We ran mBEEF on a (101)-oriented SrPd₄Si₄ surface [No. 87] (8.0 Å film) (remark: doubtful: it includes the strain energy of another functional's geometry) and found that its surface energy σ is 1.27 J m-2.
We ran SevenNet-l3i5 (machine-learned potential) on the (11-20) surface of ScHfP2 [R-3m] (12.9 Å film) and found that its surface energy σ is 1.35 J m-2.
We ran HSEsol on a (10-10)-oriented V₃Cr₃Ge₂ surface [No. 155] (7.5 Å film) (remark: doubtful: it includes the strain energy of another functional's geometry) and found that its surface energy σ is 3.06 J m-2.
When the (100) surface of WMoCr [P4/nmm] (7.6 Å film) is calculated with MACE-MPA-0 (machine-learned potential), the surface energy σ is 3.27 J m-2.
When the (110) surface of CaPtPdIn [F-43m] (7.1 Å film) is calculated with MACE-MPA-0 (machine-learned potential), the surface energy σ is 0.69 J m-2.
When a (0001)-oriented Ag₂ZrCl₆ surface [No. 148] (17.5 Å film) is calculated with PET-MAD-S 1.6 (machine-learned potential), the surface energy σ is 0.03 J m-2.
We ran r²SCAN on a (10-10)-oriented HgBi₂ surface [No. 164] (3.9 Å film) and found that its surface energy σ is 0.32 J m-2.
When the (110) surface of VAu8 [I4/mmm] (6.2 Å film) is calculated with r²SCAN (remark: not the ground state), the surface energy σ is 0.92 J m-2.